Within DFT-HSE06, C$_{7}$H$_{6}$ClN$_{5}$Zn in P2$_{1}$/c, No. 14 is found to have a calculated lowest direct bandgap of 5.25 eV and a calculated electronic band gap E$_{g}$ with SOC included of 5.20 eV.

CuMgAuO4 in Imma was studied in DFT-HSE06, where its calculated lowest direct bandgap equals 1.93 eV, its calculated electronic band gap E$_{g}$ with SOC included equals 1.42 eV and its calculated SOC-corrected minimum direct gap equals 1.87 eV.

Within DFT-HSE06, Bi$_{2}$HoLi$_{3}$S$_{6}$ in C2/m, No. 12 (remark: 4f levels left out) is found to have a calculated lowest direct bandgap of 2.89 eV.

strontium magnesium tetrafluoride in P2$_{1}$, No. 4 was studied in DFT-HSE06, where its calculated lowest direct bandgap equals 9.09 eV and its calculated electronic band gap E$_{g}$ with SOC included equals 9.09 eV.

Within GW (G0W0@r²SCAN), AlInMgF$_{6}$ in P312, No. 149 is found to have a calculated lowest direct bandgap of 7.53 eV, a VBM quasiparticle weight Z of 0.84, a Z$_{CBM}$ of 0.86, a calculated electronic band gap E$_{g}$ with SOC included of 7.32 eV and a calculated SOC-corrected minimum direct gap of 7.51 eV.

RuCu$_{2}$BiO$_{6}$ in C2/c, No. 15 was studied in DFT-HSE06, where its calculated lowest direct bandgap equals 2.18 eV.

Within DFT-HSE06, PbSrI$_{4}$ in P2/m, No. 10 is found to have a calculated lowest direct bandgap of 3.73 eV, a calculated electronic band gap E$_{g}$ with SOC included of 2.91 eV and a calculated SOC-corrected minimum direct gap of 2.96 eV.

Within DFT-HSE06, MgGeS$_{3}$O$_{12}$ in R3c, No. 161 is found to have a calculated lowest direct bandgap of 4.86 eV and a calculated electronic band gap E$_{g}$ with SOC included of 4.86 eV.